DFT results

Calculations on W2S2SeTe (P3m1) (-2% biaxial strain in the (0001) plane) with rev-vdW-DF2 yield an atomic volume of 20 Å³/atom.

With GAM, we obtain for the Co-Ga compound Co₈Ga (I4/mmm, No. 139) a formation enthalpy of -0.1 eV per atom.

With SCAN+rVV10, we obtain for CaGa₂Se₂Te₂ (Cccm, No. 66) a m_h* (harmonic average over directions) of 0.529 mₑ.

With evGW@r2SCAN, we obtain for Ba₃SrTaNbO₉ (P3m1, No. 156) a calculated bandgap of 5.5 eV.